{"compound": "Sr3RhSb3", "space_group": "C2/m", "method": "r²SCAN+rVV10", "ρλ figure of merit along the worst transport axis [×10⁻¹⁶ Ω m²]": 155}
{"compound": "FeIrGa", "space_group": "P-62m", "method": "DFT (r2SCAN)", "mean atoms-in-molecules (AIM) charge on Fe [e]": 0.68, "mean atoms-in-molecules (AIM) charge on Ir [e]": -1.18, "mean atoms-in-molecules (AIM) charge on Ga [e]": 0.50}
{"compound": "LiGeBS4", "space_group": "I-4", "method": "hybrid DFT (HSE06)", "calculated band gap [eV]": 3.68}
{"compound": "brannerite-type PuTi2O6", "method": "r²SCAN+U", "calculated E_g (direct) [eV]": 1.81, "calculated energy gap including spin-orbit interaction [eV]": 1.62}
{"compound": "Sr2AuGeSi2", "space_group": "Fmmm", "method": "DFT (r2SCAN)", "volume per atom [Å^3/atom]": 24.0}
{"compound": "Cs2Np3O8(SeO3)2", "space_group": "P-1", "method": "DFT (r2SCAN)", "CBM effective mass [m_e]": 11.00}
{"compound": "MnTeO4", "space_group": "P21/c", "method": "r²SCAN+U", "volume per atom [Å^3/atom]": 11.9}
{"compound": "TlPt2S3", "space_group": "P-3m1", "method": "r²SCAN shifted to the HSE06 gap", "refractive index at 589 nm (E ⊥ c)": 4.75, "n (E ∥ c, λ = 589 nm)": 3.16}
{"compound": "Mg2CdO3", "space_group": "Cc", "method": "DFT (r2SCAN)", "average Bader volume of Mg [Å3]": 5.1, "average Bader volume of Cd [Å3]": 17.2, "average Bader volume of O [Å3]": 17.1}
{"compound": "SbCl4F", "space_group": "I-4", "method": "r²SCAN+rVV10", "formation energy from the elements [eV atom⁻¹]": -1.23}
{"compound": "TiMnPt2", "space_group": "P4/mmm", "method": "DFT (r2SCAN)", "Ti-site V_zz [×10²¹ V/m²]": 0.47, "η_Q(Ti)": 0.00, "magnitude of C_Q(Ti) [MHz]": 2.79, "highest ν_NQR(Ti) [MHz]": 0.598, "Mn-site V_zz [×10²¹ V/m²]": -0.18, "η_Q(Mn)": 0.00}
{"compound": "LaCuTeS", "space_group": "P21/c", "method": "DFT (r2SCAN)", "valence-band separation E_v1 − E_v2 [eV]": 0.00}